formula  system  theory  remark  decades of uptake selectivity, TiSi2(001) over SiO2, at 250 °C
bare (001) face of TiSi2 in the C54 structure versus a-SiO2 with an areal OH density of 4.1 nm⁻²  initial uptake of MoCl5 after the inhibitor acetylacetone (enol) (100 Pa; a full layer wherever it stays), precursor at 10 Pa  transition-state theory on rev-vdW-DF2//r2SCAN+rVV10 (no better than guessing on published processes)  this method missed its lab check on sticking probabilities; first steps on ideal surfaces, not a film's selectivity; one patch of a glass that a learned potential made; the slab has a lower form; this approach missed its lab check on selectivity; uptake on SiO2 may be too low; uptake on TiSi2(001) may be too high  2.0